{"formula": "Zn3SeTe2", "sg": "P3m1", "xc": "DFT (PBE)", "E_f [eV/atom]": -0.53}